Computed values

cadmium telluride, O-for-Te substitution
functional: HSE06 hybrid DFT
only stable charge state: 0.00 e

a-In–Ga–Zn–O with cation ratio In:Ga:Zn = 3:2:1, O atom (bonded to 1 In, 1 Ga and 1 Zn; 3.18 Å from the defect) at interstitial H (charge -1; as a hydroxyl; nearest metals Ga at 2.6 Å, In at 2.7 Å, In at 2.8 Å, In at 3.0 Å and In at 3.4 Å)
functional: r2SCAN meta-GGA
remark: such values missed their lab check; a learned potential made the glass; it may ionize in a larger cell; metals trap two of the electrons, and in HSE06 such forms are almost never as stable as charge +1
nuclear quadrupole coupling constant C_Q of ¹⁷O: 4.80 MHz
EFG tensor asymmetry: 0.45

platinum dialuminide in Fm3̄m, unsupported (110) film with a thickness of 0.21 nm, made, 1 monolayer, 300 K, transport along [11̄0]
functional: PBEsol on rescaled r²SCAN geometries
remark: not checked against measurements
G_ball/W (ΔEF = -0.2 eV): 2.69 G₀/nm
G_ball/W (ΔEF = -0.1 eV): 3.06 G₀/nm
G_ball/W (ΔEF = +0.1 eV): 3.75 G₀/nm
G_ball/W (ΔEF = +0.2 eV): 4.11 G₀/nm

hydroxylated hexagonal La₂O₃(0001) surface at a coverage of 10.0 OH nm⁻², O atom (in C6H17N2OZr; bonded to H and Zr, and to La of the surface; accepting an H bond from O) of the adsorbed product of the step O-Zr(NEtMe)3* + H2O → O-Zr(NEtMe)2(OH)* + HNEtMe (earlier: Zr(NEtMe)4 binds at O-H and loses NEtMe as HNEtMe), adsorption density 0.83 nm⁻²
functional: HSE06 ΔSCF on r²SCAN+rVV10 geometries
remark: its lab check passed, but had no case like this; one of several forms of this termination; the surface is metastable, as it has a lower form; the product may have lower forms; a little less sure, as it converged slowly
O 1s core-level binding energy (CLBE, from the surface's pre-adsorption vacuum level, aligned to one measured peak): 535.03 eV

aqueous acid attack by H₃O⁺ on cluster-modeled SiGe (Ge(SiH₃)₃-SiH₃) with hydrolytic Ge-Si bond rupture, dissociative mechanism, 3 additional explicit waters, etchant concentration 1 mol/L
functional: ωB97M-V/C-PCM//B3LYP-D4
remark: this method missed its lab check
relative Gibbs energy of the pre-reactive complex (25 °C, separated reactants as zero): 46.0 kJ/mol
Gibbs energy of the first transition state relative to the separated reactants (Ge-Si breaks and 2 H transfers, 25 °C): 208.1 kJ/mol
G_INT − ΣG(isolated reactants) at 25 °C for the bond-broken intermediate with the vacated site unoccupied: 155.0 kJ/mol
ΔG_TS2 relative to the free reactants (Ge-O bond forming, T = 25 °C): 177.7 kJ/mol
Gibbs energy ΔG of the post-reactive complex relative to the reactants at infinite separation (25 °C): 57.7 kJ/mol

Ba_Al substitutional defect at the 180° DW on (112̄0) in wz-AlN, armchair inversion domain boundary, defect charge state -1, one defect per 107 Å² of wall area, wall kept planar as it moves
functional: PBEsol on r²SCAN+rVV10 geometries
remark: not checked against measurements; uncorrected for its images' field, which can attract the wall
Eb (wall step through the defect, easier direction): 1.929 eV
Eb (wall step through the defect, harder direction): 1.929 eV
ΔE_barrier for the DW to pass the defect, overall, easier direction: 2.278 eV
highest overall energy barrier for domain-wall motion past the defect in the harder direction: 2.279 eV

a-In–Ga–Zn–O with cation ratio In:Ga:Zn = 4:1:1, O atom (bonded to 2 In and 1 Ga; 2.68 Å from the defect) at an O vacancy with one H 4.2 Å away (charge -1; as H on metal; the missing O was bonded to 1 In and 2 Ga; the metals nearest to the vacant site are Zn at 1.7 Å, In at 1.8 Å, In at 2.3 Å, In at 2.4 Å and Ga at 3.5 Å)
functional: HSE06 on r²SCAN geometries
remark: such values missed their lab check; a learned potential made the glass; metals trap two of the electrons, and in HSE06 such forms are almost never as stable as charge +1
nuclear quadrupole coupling constant C_Q of ¹⁷O: 5.56 MHz

the reaction HF* → F* + H* on Al/Cu-terminated η2-CuAl(001) (axes b < c < a)
functional: r²SCAN+rVV10//rev-vdW-DF2
remark: not checked against measurements
reaction energy with each species adsorbed separately: -1.68 eV